First-principles data

We ran r²SCAN on HSE06 geometries on Mg on Si's site next to N on O's site in α-quartz SiO2 in P3221 (charge 0, spin 1/2, about C1 symmetry, nucleus: Mg with 3 O at 1.84 to 2.30 Å and 1 N at 2.10 Å, part of the defect, 2.1 Å from the atom with the most spin) (remark: the isotropic part lacks core polarization) and found that its ²⁵Mg Fermi contact term a_iso is 2.89 MHz and its magnesium-25 anisotropic HFCC b defined by A∥ = a_iso + 2b is -0.31 MHz.